B2Cu2S3Se (C2) was studied in DFT-LDA, where its directional harmonic mean hole mass ⟨1/mh*⟩⁻¹ equals 0.460 mₑ.
Within BLYP, AgCaNaS4Sn (I-4) (remark: doubtful) is found to have a directional harmonic mean hole mass ⟨1/mh*⟩⁻¹ of 1.181 mₑ.